Computed values

Formula & Symmetry & System & Functional & Remark & Result \\
\hline
aqueous oxidation of the Si-H bond of SiH-H on an edge of a ten-atom cage cut from silicon and capped with H, as on a (100) face (a cluster model of silicon) by H2O2 with F⁻ & - & multi-step oxidation pathway, 3 extra explicit waters, 1 mol L⁻¹ pre-associated etchant & ωB97M-V/C-PCM//B3LYP-D4 & this method missed its lab check & ΔG$_{RC}$ relative to isolated reactants (T = 25 °C) 33.0 kJ/mol; ΔG‡(TS1) relative to separated reactants (Si–O formation + 2 H transfers, 25 °C) 74.8 kJ/mol; Gibbs free energy of the intermediate (adduct) relative to the separated reactants at 25 °C 66.3 kJ/mol; Gibbs free energy of TS2 (H–O formation, Si–H and O–O cleavage, H transfer) relative to the separated reactants at 25 °C 122.5 kJ/mol; relative free energy of the product complex (PC) at 25 °C, with the sum of the isolated reactants set to zero -390.0 kJ/mol \\
the reaction Al(CH3CH(CH2)CH3)3* + RuCl4* → Al(CH3CH(CH2)CH3)3Cl* + RuCl3* on Al/Ru-terminated RuAl(110) & - & - & r2SCAN+rVV10//rev-vdW-DF2 & this method puts whole depositions too far uphill; the slab's lower magnetic state isn't used & ΔE$_r$ (each adsorbed species calculated separately) 1.38 eV \\
the aqueous cleavage of the Si-O bond of SiF3-OSiH3 (a cluster model of SiO2) by water & - & no further explicit waters, etchant at 1 mol/L, associative path & PBE0-D3(BJ)/SMD//B3LYP-D4 & this method missed its lab check & relative free energy of the product complex (PC) at 25 °C, with the sum of the isolated reactants set to zero 17.8 kJ/mol \\
monoclinic HfO2 & P21/c & Sr on Hf's site next to a vacancy of O, charge -1, spin 1/2, on the O site with 3 Hf at a mean 2.08 Å, about C1 symmetry, nucleus: O with 3 Hf at 2.06 to 2.13 Å, 2.13 Å from the atom with the most spin & HSE06 & - & isotropic ¹⁷O HFCC -8.73 MHz; electron–nuclear dipolar coupling constant T for ¹⁷O (A∥ = A$_{iso}$ + 2T) -2.45 MHz; ¹⁷O quadrupole coupling constant 0.81 MHz; η$_Q$ 0.83; Voronoi atomic spin population ρ 0.037 electrons; atomic s spin population ρ$_s$ (PAW sphere) 0.001 electrons \\
rock-salt MgO & - & Ti on the Mg site next to a Mg-site vacancy, charge +2, spin 1, about C2v symmetry, nucleus: O with 6 Mg at 2.08 to 2.14 Å, 2.94 Å from the atom with the most spin, mean of 2 alike & HSE06 & HSE06, which gave the structure, may spread the hole too far & N$_p$↑ − N$_p$↓ in the atom's PAW sphere 0.026 electrons \\
bare Ru(0001) & - & ordered monolayer of the carboxylic acid C19H38O2 (R-COOH → RCOO* + ½ H2, R = octadecyl), 3.97 molecules per nm², 1 per cell & rev-vdW-DF2 & - & number of gauche defects in the tails 0 per cell; mean number of surface anchoring bonds 2 per molecule; average O(molecule)–Ru(surface) bond distance 2.10 Å \\
wurtzite GaN & P6$_3$mc & Li on the Ga site next to Sc on the Ga site, charge -1, spin 1/2, about C1 symmetry, nucleus: Ga with 4 N at 1.92 to 1.95 Å, 1.95 Å from the atom with the most spin & HSE06 & the isotropic part lacks core polarization & Fermi contact term for ⁶⁹Ga -93.4 MHz; b(⁶⁹Ga) (axial hf term, A∥ = a + 2b) 2.75 MHz \\
pristine (110) facet of Mo & - & ordered monolayer of the carboxylic acid C8H8O2 (R-COOH → RCOO* + ½ H2, R = benzyl) & rev-vdW-DF2 & not checked against measurements; a small difference, which magnifies errors; at one density or more, a carboxylate has bent over, and binds through its carbon too & grafting energy per additional molecule between grafting densities of 3.58 and 4.09 nm⁻² (negative = favourable) -2.6 eV; grafting energy per additional molecule between grafting densities of 4.09 and 4.77 nm⁻² (negative = favourable) -2.5 eV \\
Co at the Σ3 (112)[1-10] symmetric tilt grain boundary in fcc Cu & - & substituting for Cu, 6.39 solute atoms per nm² & LDA + Landauer transport & the same calculation in r2SCAN missed its lab check on pure metals' clean boundaries; the solute hardly binds there; the solute's site lies off the boundary plane; the functionals differ widely on the added resistance; what a magnetic solute adds depends strongly on the functional; may not be converged & spin-up resistance-area product 0.277 fΩ m²; spin-down channel area-specific resistance 1.27 fΩ m² \\
Ru/Pd(111) (single adatom, B step, triangular microfacet) & - & - & RPBE & the same calculation in r2SCAN+rVV10 missed its lab check on barriers; the adatom is metastable, as it's lower once it enters or rearranges the surface; the slab's magnetism may be an artefact & activation energy for adatom hopping on the upper terrace 0.098 eV; E$_a$ for hopping along the step foot 0.480 eV; barrier for adatom descent by rolling over the step edge, from the upper-edge site 0.554 eV; saddle-point energy for hopping down the step relative to the terrace-diffusion saddle point 0.624 eV; E$_a$ for step descent by exchange (initial state at the upper step edge) 0.007 eV; Ehrlich–Schwoebel barrier for exchange (step-descent saddle energy minus terrace saddle energy) 0.077 eV \\
amorphous phase of In-Ga-Zn-O with 1:2:1 cation stoichiometry & - & Zn atom (bonded to 4 O at 1.93 to 2.02 Å), pristine, quenched model 6 & LAK on r2SCAN geometries & such values missed their lab check; a learned potential made the glass & ⁶⁷Zn NQCC (C_Q) -13.7 MHz \\
clean InAs(110) surface & - & surface As atom (bonded to 3 In, and to Zn of the adsorbate; 0.3 Å below the adsorbate-free surface's top heavy atom) beside the adsorbed product of the step ZnEt2 → ZnEt* + Et*, θ = 0.64 nm⁻² & HSE06 ΔSCF on r2SCAN+rVV10 geometries & its lab check passed, but had no case like this; the product may have lower forms & As 3d5/2 core-level shift with respect to the substrate line 0.12 eV \\
InGaZnO4 & P2/m & Hf on In's site next to interstitial O, with its cations ordered, on the In site with 6 O neighbours at a mean 2.19 Å, net spin 1 μB at charge 0 and 0 μB at charge -1 & r2SCAN & one charge is never the lowest (negative U) & total mass-weighted distortion ΔQ (0/-1) 3.41 amu^½ Å; peak atomic displacement for the 0/-1 charge-state pair 0.23 Å \\
amorphous SiO$_2$ surface with a coverage of 4.1 OH/nm² & - & etch step (*O)SiCl3 + HCl(g) → *OH + SiCl4(g) (HCl breaking the last Si-O back bond; once the site has reacted with 2 HCl), Si site, starting coordination 1 O (1.61 Å) + 3 Cl (2.01, 2.03, 2.04 Å), rupture of the 1.61 Å bond, lateral cell area 1.45 nm² & RPBE//r2SCAN+rVV10 & not checked against measurements; one patch of a glass that a learned potential made; one site of one small amorphous model; the surface is metastable, as it has a lower form & reactant adsorption energy (negative if bound) 0.15 eV; overall reaction energy (isolated reactants to isolated products) -0.12 eV \\
fifth intermediate in the aqueous cleavage of the Si-N bond of Si(NHSiH3)2F-NHSiH3 (a cluster model of silicon nitride) by HF with H3PO4 & - & 3 further explicit waters, etchant at 1 mol/L, its parts already together, associative path; at this point: adduct & ωB97M-V/SMD//B3LYP-D4 & - & Si–N(leaving group) Wiberg bond index 0.49; IAO-derived charge of the silicon center 1.83 e; IAO atomic charge on the departing N atom -0.93 e; Wiberg bond order (WBO) of the new silicon–oxygen bond 0.60 \\
polar orthorhombic (Pca21) Hf0.5Zr0.5O2 with Eu on 12.5% of the cation sites and compensating vacancies on 3.12% of the O sites & - & stress-free, one quasi-random Hf14Zr14Eu4O62 cell, single domain, axis 1 the long one and 3 along the polarization as counted from fluorite & PBEsol & not checked against measurements & second-order elastic constant C11 313 GPa; second-order elastic constant C22 359 GPa; second-order elastic constant C33 362 GPa; second-order elastic constant C23 129 GPa; second-order elastic constant C13 113 GPa; second-order elastic constant C12 139 GPa \\
initial complex formed between Sc(NH$_2$)Br$_2$ and NH$_3$ in the gas phase before protolytic cleavage to Sc(NH$_2$)$_2$Br and HBr & - & singlet spin state & ωB97X-D3(BJ) & - & Sc–Br separation for the bond that undergoes scission in the reaction 2.48 Å; bond order (Mayer) of the Sc–Br bond broken on going from reactants to products 0.94; H–N separation for the bond that undergoes scission in the reaction 1.02 Å; bond order (Mayer) of the H–N bond broken on going from reactants to products 0.96; r(Sc–N) for the bond made in the reaction 2.28 Å; MBO of the Sc–N bond that forms in the reaction 0.41 \\
4H-SiC & - & Pt on the Si site, 4H polytype, charge +1, spin 1/2, on the hexagonal site of Si, about Cs symmetry, nucleus: C with 4 Si at 1.87 to 1.89 Å, 4.77 Å from the atom with the most spin, mean of 2 alike & DD-PBE0 on HSE06 geometries & - & isotropic HFCC for ¹³C 12.7 MHz; dipolar ¹³C hyperfine coupling constant T (A∥ = a$_{iso}$ + 2T) 1.94 MHz; Voronoi atomic spin population ρ 0.019 electrons \\
amorphous In-Zn-O with In:Zn = 1:2 & - & In atom (bonded to 5 O; to 6 O without the defect; 3.26 Å from the defect) at interstitial H (charge +1; as a hydroxyl; nearest metals Zn at 2.3 Å, In at 2.7 Å, Zn at 2.8 Å, In at 2.9 Å and Zn at 3.0 Å) & LAK on r2SCAN geometries & such values missed their lab check, which had only other elements; a learned potential made the glass; includes a lasting rearrangement of the glass & ¹¹⁵In quadrupole coupling C_Q (eQV_zz/h) 177 MHz \\
O vacancy decorated with 2 Cl atoms near the amorphous SiO$_2$/amorphous InGaZnO$_4$ interface & - & at a depth of 1.3 Å in amorphous InGaZnO$_4$ from interface 1 & r2SCAN & one site in one model; a lower structure may be missing; its depth differs with its charge; not checked against measurements & E$_{reaction}$ (passivation, Cl$_2$ reservoir) at E$_F$ = E$_{midgap}$ of amorphous InGaZnO$_4$, negative for exothermic 0.04 eV; passivation reaction energy (negative if exothermic) from 2 HCl, releasing H$_2$, Fermi level at mid-gap of amorphous InGaZnO$_4$ 1.98 eV \\
Heusler Ni$_2$HfAl & - & - & PBEsol + Boltzmann transport & the same calculation in r2SCAN missed its lab check & phonon-limited electrical resistivity at 295 K 35.7 μΩ-cm; phonon-limited electrical resistivity at 373 K 45.3 μΩ-cm \\
interstitial N at the coincidence interface of Si-terminated NiSi2(111) with N-terminated TiN(111) & - & A = 0.88 nm² per solute, coincidence lattice of 7:12 surface meshes, azimuthal rotation 10.9°, TiN strained by -2.8% and -2.8% & RPBE & the same calculation in r2SCAN missed its lab check; an idealized interface, with no sites tried inside the TiN; the fracture surfaces are metastable; the conductor would break within itself first & Rice-Wang embrittlement energy per solute atom, signed negative for embrittlers and positive for cohesion enhancers, solute ending up on the NiSi$_2$ fracture surface -0.34 eV \\
clean AlN(10$\bar{1}$0) surface & - & C atom (bonded to 3 H and N; one of 8 alike) of intact adsorbed Hf(NMe2)4, θ = 0.59 nm⁻² & r2SCAN on r2SCAN+rVV10 geometries & partly dissociated, with a bond stretched by over 18% & Q$_{Bader}$ of C (ground state) 0.39 e; q$_{Bader}$(C) with the core hole (hole charge included) -0.74 e; number of electrons gained by the adsorbate on core-hole formation from Bader analysis, which overestimates the charge transfer 0.21; range (max − min) of C 1s shifts over like atoms in the initial-state approximation 0.90 eV \\
amorphous phase of In-Ga-Zn-O with 5:1:6 cation stoichiometry & - & O atom (bonded to 1 In and 3 Zn; 3.70 Å from the defect) at interstitial H (charge -1; as H on metal; nearest metals Zn at 1.7 Å, Zn at 1.8 Å, Zn at 2.9 Å, Zn at 2.9 Å and In at 3.1 Å) & LAK on r2SCAN geometries & such values missed their lab check; a learned potential made the glass; usually not the lowest form at this charge & ¹⁷O C_Q -4.62 MHz \\